First-principles data

Compound, System, Method, Remark, Segregation energy from the fifth atomic plane to the topmost plane (negative means favourable) [eV], Segregation energy from the fifth to the second atomic layer (negative if favourable) [eV], "seg. energy (5th → 3rd atomic plane, negative if the 3rd is preferred) [eV]", "Segregation energy from layer 5 to layer 4, negative if favorable [eV]"
H-saturated diamond(110), "neutral Si atom on C's site, 1.07 nm² simulation cell", ωB97M-V//r2SCAN+rVV10, r2SCAN+rVV10 missed its lab check, -2.00, -0.80, -0.19, -0.04